PtAg5 (#123), neutral vacancy on the silver sublattice (V_Ag) (site 3 of 3), supercell of 24 atoms, under platinum-rich conditions
functional: SevenNet-0 (machine-learned potential)
formation energy: 0.94 eV

Hf4TaC3N2 (#8), neutral vacancy on the hafnium sublattice (V_Hf) (site 2 of 4), 30-atom host supercell, chemical potentials taken from the elemental phases
functional: PET-OMat-S (machine-learned potential)
formation energy: 5.11 eV

YAuIn (#157), neutral yttrium on the indium site (Y_In), 27-atom host supercell, chemical potentials taken from the elemental phases
functional: MACE-MPA-0 (machine-learned potential)
formation energy: 0.50 eV

RuIr5 (#65), neutral vacancy on the ruthenium sublattice (V_Ru), supercell of 36 atoms, under ruthenium-rich conditions
functional: MS-PBEl
remark: doubtful: it includes the strain energy of another functional's geometry
formation energy: 2.64 eV